First-principles data

Formula, Case, Method, Remark, Effective coordination number (ECoN) of cation layer 7 from the positive polar face, Effective coordination number (ECoN) of cation layer 8 from the positive polar face
a free-standing (101) film of 8 cation layers cut from polar orthorhombic (Pca21) Hf0.5Zr0.5O2, "polar axis c, Hf and Zr in alternate planes, 1×2 cell, with 1 × (O²⁻ added on the positive face and O²⁻ taken off on the negative face) per 74 Å² cell", r²SCAN+rVV10, not checked against measurements, 6.2, 5.0